First-principles data

Calculations on tetragonal IrCo₈ (space group I4/mmm, #139) with PBEsol+DMFT yield a largest local d moment surviving at long times in the paramagnet of 0.619 Bohr magnetons, a largest instantaneous d-shell magnetic moment of 1.588 Bohr magnetons and a ratio of the quasiparticle effective mass to the band mass of 1.943.
With PBEsol+DMFT, we obtain for tetragonal FeGaAl (space group I4mm, #107) (at a pressure of 6 GPa) a largest local d moment surviving at long times in the paramagnet of 0.160 Bohr magnetons, a largest instantaneous d-shell magnetic moment of 1.623 Bohr magnetons and a ratio of the quasiparticle effective mass to the band mass of 1.408.
Calculations on La2Ni4Sb2CN (space group C2/m) with PBEsol+DMFT yield a largest local d moment surviving at long times in the paramagnet of 0.101 Bohr magnetons, a largest instantaneous d-shell magnetic moment of 1.038 Bohr magnetons and a ratio of the quasiparticle effective mass to the band mass of 1.294.
Calculations on tetragonal Cu₂MnHfS₄ (space group I4̄2m, #121) with PBEsol+DMFT yield a largest local d moment surviving at long times in the paramagnet of 4.760 Bohr magnetons and a largest instantaneous d-shell magnetic moment of 4.787 Bohr magnetons.
With PBEsol+DMFT, we obtain for hexagonal V₂AlN (space group P6₃/mmc, #194) a largest local d moment surviving at long times in the paramagnet of 0.205 Bohr magnetons, a largest instantaneous d-shell magnetic moment of 1.839 Bohr magnetons and a ratio of the quasiparticle effective mass to the band mass of 1.324.
With PBEsol+DMFT, we obtain for rhombohedral ZnMn₂CrO₆ (space group R3, #146) (under biaxial strain of +1.5% in the (0001) plane) a largest local d moment surviving at long times in the paramagnet of 3.781 Bohr magnetons and a largest instantaneous d-shell magnetic moment of 3.886 Bohr magnetons.
Calculations on rhombohedral ferric sulfide (Fe₂S₃) (space group R3̄, #148) with PBEsol+DMFT yield a largest local d moment surviving at long times in the paramagnet of 0.665 Bohr magnetons, a largest instantaneous d-shell magnetic moment of 1.747 Bohr magnetons and a ratio of the quasiparticle effective mass to the band mass of 1.716.
With PBEsol+DMFT, we obtain for monoclinic MoSbO₅ (space group C2/c, #15) (at a pressure of 4 GPa) a largest local d moment surviving at long times in the paramagnet of 0.400 Bohr magnetons, a largest instantaneous d-shell magnetic moment of 1.615 Bohr magnetons and a ratio of the quasiparticle effective mass to the band mass of 1.983.
With PBEsol+DMFT, we obtain for Zr2Cr2CN3 (space group Imm2) (on the lattice of Zr2Mo2CN3) a largest local d moment surviving at long times in the paramagnet of 0.806 Bohr magnetons, a largest instantaneous d-shell magnetic moment of 2.049 Bohr magnetons and a ratio of the quasiparticle effective mass to the band mass of 1.909.
With PBEsol+DMFT, we obtain for trigonal Ti₃CrSe₈ (space group P3̄m1, #164) a largest local d moment surviving at long times in the paramagnet of 2.959 Bohr magnetons and a largest instantaneous d-shell magnetic moment of 3.241 Bohr magnetons.
Calculations on Mg4MnCd3S4Te4 (space group Cm) (+4.5% uniaxial strain along [010]) with PBEsol+DMFT yield a largest local d moment surviving at long times in the paramagnet of 4.829 Bohr magnetons and a largest instantaneous d-shell magnetic moment of 4.847 Bohr magnetons.
Calculations on Ca4Rh2Au2CN (space group I4/mmm) with PBEsol+DMFT yield a largest local d moment surviving at long times in the paramagnet of 0.026 Bohr magnetons, a largest instantaneous d-shell magnetic moment of 1.192 Bohr magnetons and a ratio of the quasiparticle effective mass to the band mass of 1.025.